Compound & Space group & Case & Functional & Remark & Defect formation energy [eV] \\
\hline
Ca$_2$Pt$_4$ZnSn$_3$ & P-4m2 & neutral interstitial platinum (Pt$_{i}$), supercell size: 30 atoms, reference: pure elements & HSE & doubtful: it includes the strain energy of another functional's geometry & 0.6 \\